amorphous GeSiTeS (atomic ratio Ge:Si:Te:S = 18:6:32:44)
functional: r2SCAN with HSE06's shift
remark: a learned potential made the glass; this method failed a lab check: Tauc gap, between like materials
calculated Tauc gap: 0.901 eV

amorphous Ge29As22Te49
functional: r2SCAN+rVV10
remark: a learned potential made the glass
volumetric mass density: 5.332 g/cm^3
elastic modulus (E): 24.2 GPa
mean coordination number: 2.84
mean bond distance: 2.616 Å
ΔE<sub>form</sub>: 0.0684 eV atom⁻¹

amorphous Si–Y–Al–O–N (23.8 at.% Si, 12.5 at.% Y, 5.4 at.% Al, 26.2 at.% O and 32.1 at.% N)
functional: r2SCAN
remark: a learned potential made the glass
zero-frequency dielectric constant: 11.9

amorphous BC (atomic ratio B:C = 5:95, ρ = 3.193 g/cm³)
functional: r2SCAN+rVV10
remark: a learned potential made the glass
elastic modulus (E): 795 GPa
mean coordination number: 3.83
mean bond distance: 1.545 Å
ΔE<sub>form</sub>: 0.543 eV atom⁻¹
pressure: 5.6 GPa

amorphous Si–B–O–N (29.5 at.% Si, 8.3 at.% B, 43.5 at.% O and 18.7 at.% N)
functional: r2SCAN+rVV10
remark: a learned potential made the glass
volumetric mass density: 2.335 g/cm^3
elastic modulus (E): 91.7 GPa
average cation coordination number: 3.75
mean bond distance: 1.623 Å
ΔE<sub>form</sub>: -2.22 eV atom⁻¹

amorphous Ti63Bi32Zr5 oxide
functional: r2SCAN with HSE06's shift
remark: a learned potential made the glass
calculated Tauc gap: 3.72 eV
refractive index at a wavelength of 633 nm: 2.439

amorphous B70Si30 oxynitride with 40% N
functional: r2SCAN
remark: a learned potential made the glass
zero-frequency dielectric constant: 4.50

amorphous Al–Si–O–N (30.2 at.% Al, 12.9 at.% Si, 28.4 at.% O and 28.4 at.% N)
functional: r2SCAN
remark: a learned potential made the glass
zero-frequency dielectric constant: 9.00

amorphous La–Nb–O (16.7 at.% La, 16.7 at.% Nb and 66.7 at.% O)
functional: r2SCAN
remark: a learned potential made the glass
zero-frequency dielectric constant: 23.3

amorphous Hf55Sc25Al20 oxynitride with 50% N
functional: r2SCAN+rVV10
remark: a learned potential made the glass
volumetric mass density: 7.317 g/cm^3
elastic modulus (E): 149 GPa
average cation coordination number: 5.31
mean bond distance: 2.084 Å
ΔE<sub>form</sub>: -2.61 eV atom⁻¹

amorphous Si–K–Na–P–O (20.6 at.% Si, 12.3 at.% K, 4.5 at.% Na, 3.7 at.% P and 58.8 at.% O)
functional: r2SCAN with HSE06's shift
remark: a learned potential made the glass
calculated Tauc gap: 5.98 eV
refractive index at a wavelength of 633 nm: 1.484

amorphous La–Ta–Hf–O (24.3 at.% La, 9.7 at.% Ta, 1.8 at.% Hf and 64.2 at.% O)
functional: r2SCAN
remark: a learned potential made the glass
zero-frequency dielectric constant: 25.0

amorphous GeTe<sub>4</sub>Se<sub>5</sub>
functional: r2SCAN with HSE06's shift
remark: a learned potential made the glass
refractive index at a wavelength of 1550 nm: 3.744

amorphous Al47B34Si19 oxynitride with 5% N
functional: r2SCAN with HSE06's shift
remark: a learned potential made the glass
calculated Tauc gap: 6.40 eV
refractive index at a wavelength of 633 nm: 1.602

amorphous SiN<sub>1.222</sub> (ρ = 2.714 g/cm³)
functional: r2SCAN
remark: a learned potential made the glass
zero-frequency dielectric constant: 8.28

amorphous Zr–La–Hf–O–N (14.3 at.% Zr, 13.9 at.% La, 10.5 at.% Hf, 42.9 at.% O and 18.4 at.% N)
functional: r2SCAN
remark: a learned potential made the glass
zero-frequency dielectric constant: 24.5

amorphous Fe43Co37Ta20
functional: r2SCAN
remark: a learned potential made the glass
volumetric mass density: 10.71 g/cm^3
mean coordination number: 12.6
mean bond distance: 2.630 Å
ΔE<sub>form</sub>: 0.0669 eV atom⁻¹

amorphous Hf55Ti45 oxide
functional: r2SCAN+rVV10
remark: a learned potential made the glass
volumetric mass density: 7.104 g/cm^3
elastic modulus (E): 130 GPa
average cation coordination number: 6.01
mean bond distance: 2.032 Å
ΔE<sub>form</sub>: -3.54 eV atom⁻¹

amorphous BN:H (35 at.% B, 35 at.% N and 30 at.% H, ρ = 2.895 g/cm³)
functional: r2SCAN+rVV10
remark: a learned potential made the glass
elastic modulus (E): 465 GPa
mean coordination number: 3.81
mean bond distance: 1.525 Å
ΔE<sub>form</sub>: -0.537 eV atom⁻¹
pressure: 33 GPa

amorphous Si–B–Ba–O (21.2 at.% Si, 11 at.% B, 4.4 at.% Ba and 63.4 at.% O)
functional: r2SCAN
remark: a learned potential made the glass
zero-frequency dielectric constant: 5.56

amorphous Hf–Ti–La–O (24.4 at.% Hf, 6.1 at.% Ti, 3.4 at.% La and 66.1 at.% O)
functional: r2SCAN with HSE06's shift
remark: a learned potential made the glass
calculated Tauc gap: 4.51 eV
refractive index at a wavelength of 633 nm: 2.126

amorphous Si–B–Al–O (18.2 at.% Si, 16 at.% B, 2.2 at.% Al and 63.6 at.% O)
functional: r2SCAN+rVV10
remark: a learned potential made the glass
volumetric mass density: 2.076 g/cm^3
elastic modulus (E): 46.9 GPa
average cation coordination number: 3.56
mean bond distance: 1.533 Å
ΔE<sub>form</sub>: -2.79 eV atom⁻¹

amorphous B–Zn–Si–P–O (15.4 at.% B, 11.9 at.% Zn, 10.3 at.% Si, 2 at.% P and 60.5 at.% O)
functional: r2SCAN with HSE06's shift
remark: a learned potential made the glass
calculated Tauc gap: 5.11 eV
refractive index at a wavelength of 633 nm: 1.584

amorphous Si–Li–B–O (22.8 at.% Si, 9.8 at.% Li, 6.7 at.% B and 60.6 at.% O)
functional: r2SCAN+rVV10
remark: a learned potential made the glass
volumetric mass density: 2.266 g/cm^3
elastic modulus (E): 62.3 GPa
average cation coordination number: 3.76
mean bond distance: 1.670 Å
ΔE<sub>form</sub>: -2.81 eV atom⁻¹